DFT results

Within r2SCAN, Ta$_4$CoP [P4/mcc] is found to have a mean atomic volume of 15 Å³/atom. HgBrI [Cmc2$_1$] (external pressure of 2 GPa) was studied in MACE-MPA-0+D3(BJ) (machine-learned potential) (remark: doubtful), where its mean atomic volume equals 30 Å³/atom. Within r2SCAN, CdAl$_8$ [I4/mmm] is found to have a mean atomic volume of 17 Å³/atom. Ga$_3$NAs$_2$ [I$\bar{4}$m2] ((001) biaxial strain, ε = -0.8%) was studied in r2SCAN, where its mean atomic volume equals 18 Å³/atom.